Crystal	Space group	Theory	Result
Al3RhNi2Hf3	P-62m	DFT (r2SCAN)	unscreened plasma energy of free electrons 3.66 eV; least unscreened plasma energy over polarisations 2.34 eV; lowest plasmon 16.63 eV; sunlight absorbed by an opaque piece 45 %; daylight through a 10 nm film 16 %; width of hyperbolic range 0.00 eV
GaCuPdMn	F-43m	DFT (r2SCAN)	unscreened plasma energy of free electrons 7.16 eV; lowest plasmon 13.98 eV; plasmonic quality −ε1/ε2 at 633 nm 1.1; sunlight absorbed by an opaque piece 33 %; daylight through a 10 nm film 50 %; mean interband ε2 from 800 to 2500 nm 14
La2Ni4BiSb3	P-4m2	DFT (r2SCAN)	unscreened plasma energy of free electrons 3.51 eV; least unscreened plasma energy over polarisations 2.95 eV; lowest plasmon 14.55 eV; sunlight absorbed by an opaque piece 47 %; daylight through a 10 nm film 30 %; width of hyperbolic range 0.00 eV
CuAu3In	Pmmn	DFT (r2SCAN)	unscreened plasma energy of free electrons 5.95 eV; least unscreened plasma energy over polarisations 5.41 eV; plasmonic quality −ε1/ε2 at 633 nm 1.5; sunlight absorbed by an opaque piece 24 %; daylight through a 10 nm film 39 %; width of hyperbolic range 0.00 eV
Sc2Ru12P7	P-6	DFT (r2SCAN)	unscreened plasma energy of free electrons 2.03 eV; sunlight absorbed by an opaque piece 45 %; daylight through a 10 nm film 18 %; mean interband ε2 from 800 to 2500 nm 34
La2Ag3In4Ga	P-4m2	DFT (r2SCAN)	unscreened plasma energy of free electrons 4.46 eV; least unscreened plasma energy over polarisations 3.49 eV; lowest plasmon 11.30 eV; plasmonic quality −ε1/ε2 at 633 nm 0.20; sunlight absorbed by an opaque piece 40 %; daylight through a 10 nm film 27 %
Zn6Pt3La2	P-62m	DFT (r2SCAN)	unscreened plasma energy of free electrons 4.05 eV; least unscreened plasma energy over polarisations 3.50 eV; lowest plasmon 11.74 eV; plasmonic quality −ε1/ε2 at 633 nm 0.52; sunlight absorbed by an opaque piece 34 %; daylight through a 10 nm film 27 %
Bi4Mg2ScBa2	C2/m	r2SCAN+rVV10	unscreened plasma energy of free electrons 2.30 eV; least unscreened plasma energy over polarisations 0.88 eV; lowest plasmon 10.70 eV; sunlight absorbed by an opaque piece 59 %; daylight through a 10 nm film 33 %; width of hyperbolic range 0.45 eV
Ca3PtAl3Sn2	P-62m	DFT (r2SCAN)	unscreened plasma energy of free electrons 3.38 eV; least unscreened plasma energy over polarisations 3.09 eV; lowest plasmon 13.39 eV; sunlight absorbed by an opaque piece 47 %; daylight through a 10 nm film 22 %; width of hyperbolic range 0.00 eV
Zn8Au3Y3	C2/m	DFT (r2SCAN)	unscreened plasma energy of free electrons 3.77 eV; least unscreened plasma energy over polarisations 2.83 eV; lowest plasmon 12.81 eV; plasmonic quality −ε1/ε2 at 633 nm 0.56; sunlight absorbed by an opaque piece 35 %; daylight through a 10 nm film 28 %
PtRhLa4Te2	P2/m	r2SCAN+rVV10	unscreened plasma energy of free electrons 2.89 eV; least unscreened plasma energy over polarisations 2.75 eV; lowest plasmon 12.90 eV; sunlight absorbed by an opaque piece 61 %; daylight through a 10 nm film 47 %; width of hyperbolic range 0.00 eV
Mo2Ru5GaB2	P4/mbm	DFT (r2SCAN)	unscreened plasma energy of free electrons 3.25 eV; least unscreened plasma energy over polarisations 1.38 eV; lowest plasmon 9.45 eV; sunlight absorbed by an opaque piece 41 %; daylight through a 10 nm film 15 %; width of hyperbolic range 0.00 eV
FeMnSi2	P4/mmm	DFT (r2SCAN)	unscreened plasma energy of free electrons 5.33 eV; least unscreened plasma energy over polarisations 5.14 eV; sunlight absorbed by an opaque piece 50 %; daylight through a 10 nm film 29 %; width of hyperbolic range 0.00 eV; mean interband ε2 from 800 to 2500 nm 9.9
HfMg4Sc5	P4/mmm	DFT (r2SCAN)	unscreened plasma energy of free electrons 3.20 eV; least unscreened plasma energy over polarisations 1.65 eV; lowest plasmon 12.72 eV; plasmonic quality −ε1/ε2 at 633 nm 0.35; sunlight absorbed by an opaque piece 40 %; daylight through a 10 nm film 33 %
ZnAg8Ca3	R3m	DFT (r2SCAN)	unscreened plasma energy of free electrons 4.52 eV; least unscreened plasma energy over polarisations 4.06 eV; lowest plasmon 9.12 eV; plasmonic quality −ε1/ε2 at 633 nm 1.9; sunlight absorbed by an opaque piece 22 %; daylight through a 10 nm film 47 %
MoCo2Si	P4/mmm	DFT (r2SCAN)	unscreened plasma energy of free electrons 5.58 eV; least unscreened plasma energy over polarisations 4.24 eV; lowest plasmon 22.34 eV; sunlight absorbed by an opaque piece 42 %; daylight through a 10 nm film 14 %; width of hyperbolic range 0.00 eV
InNiSc	P-62m	DFT (r2SCAN)	unscreened plasma energy of free electrons 3.76 eV; least unscreened plasma energy over polarisations 2.95 eV; lowest plasmon 13.13 eV; sunlight absorbed by an opaque piece 44 %; daylight through a 10 nm film 23 %; width of hyperbolic range 0.00 eV
RhLi4H6	R-3c	DFT (r2SCAN)	unscreened plasma energy of free electrons 3.35 eV; lowest plasmon 2.25 eV; width of clear window above plasmon 0.86 eV; plasmonic quality −ε1/ε2 at 633 nm 3.4; sunlight absorbed by an opaque piece 50 %; daylight through a 10 nm film 94 %
Sn5BiTe4	I4/mmm	r2SCAN+rVV10	unscreened plasma energy of free electrons 3.36 eV; least unscreened plasma energy over polarisations 2.68 eV; lowest plasmon 14.70 eV; plasmonic quality −ε1/ε2 at 633 nm 0.83; sunlight absorbed by an opaque piece 27 %; daylight through a 10 nm film 13 %
RhNi3W	P21/m	DFT (r2SCAN)	unscreened plasma energy of free electrons 2.58 eV; least unscreened plasma energy over polarisations 1.94 eV; sunlight absorbed by an opaque piece 36 %; daylight through a 10 nm film 11 %; width of hyperbolic range 0.00 eV; mean interband ε2 from 800 to 2500 nm 58
Y5Ag2Ga2	Cmce	DFT (r2SCAN)	unscreened plasma energy of free electrons 2.14 eV; least unscreened plasma energy over polarisations 1.65 eV; lowest plasmon 12.65 eV; plasmonic quality −ε1/ε2 at 633 nm 0.33; sunlight absorbed by an opaque piece 44 %; daylight through a 10 nm film 37 %
AlNbTi	P63/mmc	DFT (r2SCAN)	unscreened plasma energy of free electrons 3.20 eV; least unscreened plasma energy over polarisations 2.88 eV; lowest plasmon 6.87 eV; plasmonic quality −ε1/ε2 at 633 nm 0.01; sunlight absorbed by an opaque piece 41 %; daylight through a 10 nm film 21 %
Mo3TlTe3	P63/m	r2SCAN+rVV10	unscreened plasma energy of free electrons 1.53 eV; least unscreened plasma energy over polarisations 0.22 eV; lowest plasmon 0.59 eV; interband onset 0.84 eV; width of clear window above plasmon 0.25 eV; sunlight absorbed by an opaque piece 56 %
AlCuHf	P-6m2	DFT (r2SCAN)	unscreened plasma energy of free electrons 4.29 eV; least unscreened plasma energy over polarisations 4.06 eV; lowest plasmon 15.61 eV; plasmonic quality −ε1/ε2 at 633 nm 0.08; sunlight absorbed by an opaque piece 47 %; daylight through a 10 nm film 33 %